r²SCAN shifted to the HSE06 gap predicts that As2 Cs1 Mg1 P1 Zn3 (space group Pmm2, orthorhombic) has a n∞ of 2.94, a high-frequency dielectric constant of 8.62, an optical constant n at 589 nm of 3.36, an optical birefringence (λ → ∞) of 0.108, an optical birefringence at 589 nm of 0.229 and a direct absorption edge (α = 1 μm⁻¹) of 1.99 eV.
r²SCAN+rVV10 shifted to the HSE06 gap gives Ac2 La1 Rb3 S6 (space group C2/m, monoclinic) a n∞ of 2.08, a high-frequency dielectric constant of 4.32, an optical constant n at 589 nm of 2.17, an optical birefringence (λ → ∞) of 0.092, an optical birefringence at 589 nm of 0.113 and a V-number of 17.
r²SCAN+rVV10 shifted to the HSE06 gap predicts that C30H28N2NiS4 (space group P-1) has a n∞ of 1.83, a high-frequency dielectric constant of 3.35, an optical constant n at 589 nm of 1.88, an optical birefringence (λ → ∞) of 0.302, an optical birefringence at 589 nm of 0.342 and a V-number of 23.
r²SCAN+rVV10 shifted to the HSE06 gap gives Ag1 Br6 Se2 (space group P-1, triclinic) a n∞ of 3.24, a high-frequency dielectric constant of 10.5, an optical birefringence (λ → ∞) of 1.470, an optical birefringence at 589 nm of 2.517, a direct absorption edge (α = 1 μm⁻¹) of 0.89 eV and a calculated E_onset − Eg of 0.18 eV.
r²SCAN shifted to the HSE06 gap predicts that Fr1 O8 Se2 Tl1 (space group R-3, rhombohedral) has a n∞ of 1.76, a high-frequency dielectric constant of 3.10, an optical constant n at 589 nm of 1.80, an optical birefringence (λ → ∞) of 0.012, an optical birefringence at 589 nm of 0.016 and a V-number of 30.
r²SCAN shifted to the HSE06 gap predicts that Ba2CdGe2O7 (space group P-421m) has a n∞ of 1.75, a high-frequency dielectric constant of 3.05, an optical constant n at 589 nm of 1.77, an optical birefringence (λ → ∞) of 0.025, an optical birefringence at 589 nm of 0.025 and a V-number of 41.
r²SCAN+rVV10 shifted to the HSE06 gap gives Cl5 K1 Zn2 (space group P2_1/m, monoclinic) a n∞ of 1.62, a high-frequency dielectric constant of 2.64, an optical constant n at 589 nm of 1.65, an optical birefringence (λ → ∞) of 0.037, an optical birefringence at 589 nm of 0.040 and a V-number of 44.
r²SCAN+rVV10 shifted to the HSE06 gap gives Ag2 Cl6 Rb2 Sn1 (space group C2/m, monoclinic) a n∞ of 1.89, a high-frequency dielectric constant of 3.59, an optical constant n at 589 nm of 1.97, an optical birefringence (λ → ∞) of 0.094, an optical birefringence at 589 nm of 0.118 and a V-number of 13.